{"formula": "InPt4Sc2Si", "sg": "Amm2", "xc": "r²SCAN", "states at Fermi level with spin-orbit coupling [per eV per atom]": 0.24}
{"formula": "ordered ScIrGa0.5Al1.5", "sg": "Cm", "xc": "r²SCAN", "states at Fermi level with spin-orbit coupling [per eV per atom]": 0.54}
{"formula": "ordered In0.5Al0.5Bi", "sg": "I-42d", "xc": "r2SCAN+rVV10", "states at Fermi level with spin-orbit coupling [per eV per atom]": 0.02}
{"formula": "CrPt3Cu2", "sg": "Cmmm", "xc": "r²SCAN", "states at Fermi level with spin-orbit coupling [per eV per atom]": 0.66, "cohesive energy with spin-orbit coupling [eV/atom]": 4.72}
{"formula": "Zr5CoSn3", "sg": "P63/mcm", "xc": "r²SCAN", "states at Fermi level with spin-orbit coupling [per eV per atom]": 0.72}
{"formula": "NiHf2As", "sg": "P21/m", "xc": "r²SCAN", "states at Fermi level with spin-orbit coupling [per eV per atom]": 0.54}
{"formula": "Mg6AuSn2", "sg": "Immm", "xc": "r²SCAN", "states at Fermi level with spin-orbit coupling [per eV per atom]": 0.40}
{"formula": "PtPdSrBa", "sg": "Amm2", "xc": "r²SCAN", "states at Fermi level with spin-orbit coupling [per eV per atom]": 0.11}
{"formula": "Bi2CoTm6", "sg": "P-62m", "xc": "r2SCAN+rVV10", "remark": "4f levels left out", "states at Fermi level with spin-orbit coupling [per eV per atom]": 0.49}
{"formula": "Al3CuPd2Hf3", "sg": "P-62m", "xc": "r²SCAN", "states at Fermi level with spin-orbit coupling [per eV per atom]": 0.40}
{"formula": "Au2RuY3", "sg": "P4/mmm", "xc": "r²SCAN", "states at Fermi level with spin-orbit coupling [per eV per atom]": 0.57}
{"formula": "ordered Hf1.5Ti1.5In", "sg": "Immm", "xc": "r²SCAN", "states at Fermi level with spin-orbit coupling [per eV per atom]": 0.77}
{"formula": "K3Po2", "sg": "C2/c", "xc": "r2SCAN+rVV10", "states at Fermi level with spin-orbit coupling [per eV per atom]": 0.13}
{"formula": "Mg2HfPd3", "sg": "P4/mmm", "xc": "r²SCAN", "states at Fermi level with spin-orbit coupling [per eV per atom]": 0.47}
{"formula": "Sn3PtBa2", "sg": "Fmmm", "xc": "r²SCAN", "states at Fermi level with spin-orbit coupling [per eV per atom]": 0.48}
{"formula": "W2Ti2C3", "sg": "C2/m", "xc": "r²SCAN", "states at Fermi level with spin-orbit coupling [per eV per atom]": 0.33, "cohesive energy with spin-orbit coupling [eV/atom]": 7.33}